DFT results

Compound & Symmetry & Case & Method & Conduction band minimum below the vacuum level [eV] \\
\hline
Bi1 S2(001) slab & No. 12 & S termination above Bi, from the bulk band edges & HSE06 & 3.62 \\
N2 W1(311) slab & No. 227 & half a plane of N termination above W, from the bulk band edges & r2SCAN & 4.63 \\
Ba3 O7 Sr4(011) slab & No. 71 & half a plane of O termination above Sr, O, Sr, O and Ba, from the bulk band edges & r2SCAN & 0.74 \\
Ba2 Fe3 La1 O9(01$\bar{1}$2) slab & No. 164 & half a plane of O termination above BaFeO and 2 O, from the bulk band edges & HSE06 & 5.17 \\